DFT results

intermetallic TiWMoCo (space group Imm2, #44), under uniaxial strain of +0.5% in the [010] direction / DFT (r2SCAN) / net magnetic moment μ 0.36 μB per atom
Mn4Co3Ni (space group P4/mmm) / DFT (PBEsol) / net magnetic moment μ 2.07 μB per atom
scandium iron antimonide ScFeSb (space group P63mc, #186), antiferromagnetic order between adjacent (11-20) planes / DFT (PBEsol) / net magnetic moment μ 0.00 μB per atom
intermetallic RuCo3Ag (space group R3m, #160) / DFT (r2SCAN) / net magnetic moment μ 1.26 μB per atom